Computed values

Q: What does r2SCAN give for an O atom (bonded to 1 In, 1 Ga and 2 Zn; 3.93 Å from the defect) at interstitial H (charge +1; as a hydroxyl; nearest metals Ga at 2.5 Å, Zn at 2.5 Å, Zn at 2.7 Å, Ga at 2.7 Å and Ga at 2.8 Å) in InGaZnO4 (amorphous) (remark: not checked against measurements; a learned potential made the glass; includes a lasting rearrangement of the glass; without the cell's charged background, about 0.2 eV higher per unit of positive charge; with the core hole its sign may differ)?
A: The initial-state oxygen 1s core-electron binding energy minus its mean value in the film without defects is 0.36 eV and the initial-state contribution to the O 1s binding energy shift, referenced to the same atom with no defect present is 0.02 eV.